Calculated properties

compound & case & theory & harmonic average of the effective mass of holes over crystal directions [m₀] & strain energy per atom [meV per atom] & average in-plane normal stress (+ tensile, − compressive) [GPa] \\
\hline
monoclinic Cu$_{2}$SiS$_{3}$ & +1.5% isotropic strain within the (001) plane & r2SCAN+D3(BJ)-ATM & 0.810 & 4.305 & 2.635 \\